clean (0001) facet of Ru, butanoic acid adsorbed, in-plane cell area 1.01 nm² / r2SCAN+rVV10 / shortest distance from the molecule's O to the surface's Ru 2.14 Å / elongation of the molecule's most stretched O-H bond on adsorption 4 % / net Bader charge of the adsorbed molecule -0.05 e